Computed values

compound, symmetry, functional, magnetic moment per atom [μB/atom]
tetragonal Ag4CuF6, P4/mnc, r2SCAN+U, 0.09